DFT results

## H10 Mn3 N4 O2 S8 Sb4 (space group #2), (100)-oriented surface, terminated by SbH<sub>2</sub>S over H, from the bulk band edges
DFT-HSE06 results
electron affinity χ: 3.09 eV